First-principles data

Calculations on the band of the Si-O stretch of O bonded to Hf and Si (mixed with the Hf-O stretch of O bonded to Hf and Si; one mode per cell) at the reacting site before the step O-HfCl2(OH)* + H2O → O-HfCl(OH)2* + HCl (earlier: HfCl4 binds at O-H and loses Cl as HCl, then H2O replaces the grafted group's Cl with OH, releasing HCl) on hydroxylated (101) face of α-cristobalite SiO$_2$ with 4.9 OH nm⁻² present as single silanols (cell area 1.6 nm²) with rev-vdW-DF2 (remark: not checked against measurements) yield an infrared intensity (per cell, field normal to the surface) of 200 km/mol.